{"compound": "a-InGaZnO (In:Ga:Zn = 1:4:1)", "system": "O atom (bonded to 1 In, 1 Ga and 1 Zn at 1.88 to 2.04 Å), quenched structure 7, no defects", "method": "LAK on r2SCAN geometries", "remark": "such values missed their lab check; a learned potential made the glass", "quadrupole coupling C_Q of ¹⁷O [MHz]": 3.95}